{"formula": "PaNH2", "sg": "No. 59", "xc": "r²SCAN", "H quadrupolar coupling constant CQ (absolute value) [MHz]": 0.033, "highest pure quadrupole resonance frequency of hydrogen [MHz]": 0.030}
{"formula": "CrGa2Sb2", "sg": "Ibam", "xc": "r²SCAN", "Ga quadrupolar coupling constant CQ (absolute value) [MHz]": 23.5, "highest pure quadrupole resonance frequency of gallium [MHz]": 11.7, "Sb-site Vzz [×10²¹ V/m²]": 8.91, "EFG asymmetry parameter η at the Sb site": 0.06, "Sb quadrupolar coupling constant CQ (absolute value) [MHz]": 117, "highest pure quadrupole resonance frequency of antimony [MHz]": 35.1}
{"formula": "BiInSnO6", "sg": "P42nm", "xc": "r²SCAN", "In quadrupolar coupling constant CQ (absolute value) [MHz]": 124, "highest pure quadrupole resonance frequency of indium [MHz]": 20.5, "Sn-site Vzz [×10²¹ V/m²]": 5.50, "EFG asymmetry parameter η at the Sn site": 0.98}
{"formula": "HfPd6Zn", "sg": "P4/mmm", "xc": "r²SCAN", "Zn quadrupolar coupling constant CQ (absolute value) [MHz]": 2.37, "highest pure quadrupole resonance frequency of zinc [MHz]": 0.711}
{"formula": "LaZn2Al6", "sg": "No. 123", "xc": "r²SCAN", "Zn quadrupolar coupling constant CQ (absolute value) [MHz]": 3.51, "highest pure quadrupole resonance frequency of zinc [MHz]": 1.05}
{"formula": "KCaBeCl5", "sg": "No. 15", "xc": "r2SCAN+rVV10", "Ca quadrupolar coupling constant CQ (absolute value) [MHz]": 3.49, "highest pure quadrupole resonance frequency of calcium [MHz]": 0.739, "Be-site Vzz [×10²¹ V/m²]": 0.023, "EFG asymmetry parameter η at the Be site": 0.81, "Be quadrupolar coupling constant CQ (absolute value) [MHz]": 0.030, "highest pure quadrupole resonance frequency of beryllium [MHz]": 0.017}
{"formula": "KInSnCl6", "sg": "No. 149", "xc": "r2SCAN+rVV10", "In quadrupolar coupling constant CQ (absolute value) [MHz]": 1.37, "highest pure quadrupole resonance frequency of indium [MHz]": 0.228, "Sn-site Vzz [×10²¹ V/m²]": 2.68, "EFG asymmetry parameter η at the Sn site": 0.00, "Cl-site Vzz [×10²¹ V/m²]": 9.76, "EFG asymmetry parameter η at the Cl site": 0.85}
{"formula": "ZrNiPt", "sg": "Cmcm", "xc": "r²SCAN", "Ni quadrupolar coupling constant CQ (absolute value) [MHz]": 14.6, "highest pure quadrupole resonance frequency of nickel [MHz]": 7.30}